[DFT-r2SCAN] baddeleyite-type HfO2, C–C defect pair (C(O)–C(O)), charge -2, on the O site with 4 Hf at 2.14 to 2.25 Å and the O site with 3 Hf at 2.04 to 2.14 Å, atom: C with 1 C at 1.55 Å and 4 Hf at 2.10 to 2.72 Å, part of the defect: Bader charge of C (ground state) = -1.35 e
[r²SCAN on r²SCAN+rVV10 geometries] adsorbate-free W (110) facet, C atom (bonded to 3 C and Ru; one of 2 alike) of intact adsorbed tricarbonyl(2,3-dimethylbutadiene)ruthenium, coverage = 0.88/nm2 (remark: at best metastable, as a reacted form is lower; a charge-transfer final state, so the main line may lie higher): Bader charge of C (with the core hole, counting its charge) = -1.20 e, adsorbate's gain of Bader electrons with the core hole (which overstates the charge transfer) = 0.81